Computed values

At the r2SCAN level, CaHgO2 (space group R-3m) shows an O2 release energy of 2.50 eV per molecule and a first-step weight loss due to O2 release of 5.9 %. At the r²SCAN+U level, CaVSiO5 (space group P21/c, monoclinic) shows an O2 release energy of 4.45 eV per molecule and a first-step weight loss due to O2 release of 3.6 %. According to r²SCAN+U, trititanium pentoxide (space group C2/m, monoclinic) (remark: the crystal is unstable) has an O2 release energy of 7.66 eV per molecule. At the r²SCAN+rVV10 level, Ag2ZnSiO4 (space group Pc, monoclinic) (species: O2) shows an O2 release energy of 0.74 eV per molecule and a first-step weight loss due to O2 release of 1.7 %. According to r2SCAN, SrFeIrO6 (space group P312, trigonal) (remark: the crystal is unstable) has an O2 release energy of -0.29 eV per molecule. At the r2SCAN level, Sr4Ir6O19 (space group I23) shows an O2 release energy of 0.99 eV per molecule and a first-step weight loss due to O2 release of 0.9 %. At the r2SCAN level, ordered Mg0.75Hg0.25O (space group Pm-3m, cubic) (remark: the crystal is unstable) shows an O2 release energy of -2.76 eV per molecule. At the r²SCAN+U level, YTiNbO6 (space group P21/c) (remark: the crystal is unstable) shows an O2 release energy of 7.43 eV per molecule. At the r²SCAN+U level, SrTi2Nb2O6 (space group P4/mmm, tetragonal) (remark: the crystal is unstable) shows an O2 release energy of 8.43 eV per molecule. At the r²SCAN+U level, β-Na2NpO4 (remark: the crystal is unstable) shows an O2 release energy of 2.91 eV per molecule. According to r2SCAN, BaCu3O4 (space group Cmmm, orthorhombic) (remark: the crystal is unstable) has an O2 release energy of 2.97 eV per molecule. At the r2SCAN level, SrIrO3 (space group Cmcm, orthorhombic) (species: O2) shows an O2 release energy of 3.04 eV per molecule and a first-step weight loss due to O2 release of 4.2 %. At the r2SCAN level, cubic BaNbO3 (species: O2) shows an O2 release energy of 9.93 eV per molecule and a first-step weight loss due to O2 release of 3.8 %. According to r²SCAN+U, Ba2Ti3Nb4O18 (space group P21/c, monoclinic) has an O2 release energy of 7.81 eV per molecule and a first-step weight loss due to O2 release of 2.4 %. At the r2SCAN level, thortveitite-type indium disilicate (species: O2) shows an O2 release energy of 6.33 eV per molecule and a first-step weight loss due to O2 release of 12.1 %. According to r2SCAN, silicocarnotite-type Ca3Y2Si3O12 (species: O2) has an O2 release energy of 9.81 eV per molecule and a first-step weight loss due to O2 release of 2.8 %.